DFT results

Compound	Symmetry	Functional	Energy of mixing from BaP3 and BaAs3 in the C2/m structure [meV/atom]
Ba2As3P3	Cm	B3PW91	37.15